First-principles data

Formula & Symmetry & System & Method & Remark & Result \\
\hline
AlN & No. 186 & Co substituting for Al at a c-type threading screw dislocation (TSD), Burgers vector b = [0001], ξ ∥ [0001], most stable core structure found, defect spacing of 10.0 Å along the dislocation line & HSE06 on r2SCAN geometries & not checked against measurements & transition level above the bulk valence band (-1/-2, in the bulk) 5.55 eV \\
SiC & No. 186 & Mo substituting for Si at an a-type threading edge dislocation (TED), 4H polytype, b = 1/3⟨11-20⟩, line direction [0001], slip plane (1$\bar{1}$00), lowest-energy core found, defect spacing 10.1 Å along the line & r2SCAN & not checked against measurements & transition level above the bulk valence band (0/-1, at the core) 1.22 eV; transition level above the bulk valence band (+2/+1, in the bulk) 0.33 eV; transition level above the bulk valence band (+1/0, in the bulk) 0.87 eV \\
GaSb & No. 216 & carbon on the antimony sublattice at the Ga-core 90° Shockley partial dislocation, Burgers vector 1/6⟨112⟩, line along ⟨110⟩, glide plane (111), core structure: glide set, with the double-period reconstruction, one defect per 17.3 Å of line & r2SCAN & not checked against measurements; includes the potential of a charged line, which depends on the cell & transition level above the bulk valence band (+1/-1, at the core) 0.13 eV \\
Si & No. 227 & interstitial gold atom at a pure-edge Lomer dislocation, Burgers vector 1/2⟨110⟩, line along ⟨110⟩, glide plane (001), core structure: 5/7 ring, one defect per 15.4 Å of line & r2SCAN & not checked against measurements; the crystal between the cell's cores is strongly sheared & transition level above the bulk valence band (+1/0, at the core) 0.32 eV; transition level above the bulk valence band (0/-1, at the core) 0.46 eV; transition level above the bulk valence band (+1/0, in the bulk) 0.68 eV; transition level above the bulk valence band (0/-1, in the bulk) 0.70 eV \\
GaP & F-43m & Ni on Ga's site at the Ga core of the perfect 60° dislocation, Burgers vector 1/2⟨110⟩, line along ⟨110⟩, glide plane (111), core structure: glide set, with a 5/7 ring and a single period, one defect per 15.4 Å of line & r2SCAN & not checked against measurements & transition level above the bulk valence band (0/-1, at the core) 0.76 eV; transition level above the bulk valence band (-1/-2, at the core) 0.93 eV; transition level above the bulk valence band (0/-1, in the bulk) 0.47 eV; transition level above the bulk valence band (-1/-2, in the bulk) 1.31 eV \\
BAs & No. 216 & interstitial beryllium at the 30° Shockley partial with an arsenic core, Burgers vector 1/6⟨112⟩, line along ⟨110⟩, glide plane (111), core structure: glide set, with its core atoms paired along the line, one defect per 13.5 Å of line & r2SCAN & not checked against measurements & transition level above the bulk valence band (+2/+1, in the bulk) 0.86 eV; transition level above the bulk valence band (+1/0, in the bulk) 1.22 eV \\
AlAs & No. 216 & As substituting for Al at the Al-core 60° perfect dislocation, Burgers vector 1/2⟨110⟩, line along ⟨110⟩, glide plane (111), core structure: glide set, with a 5/7 ring and a single period, one defect per 16.1 Å of line & r2SCAN & not checked against measurements & transition level above the bulk valence band (0/-2, at the core) 1.11 eV; transition level above the bulk valence band (+2/+1, in the bulk) 0.39 eV; transition level above the bulk valence band (+1/0, in the bulk) 0.87 eV \\